Formula	Space group	Functional	Remark	top zone-centre optical mode [cm-1]
Sr4BiSbO	I4mm	r2SCAN	without LO-TO splitting	283
CsBi2ClF6	Pnnm	r²SCAN+rVV10	without LO-TO splitting	470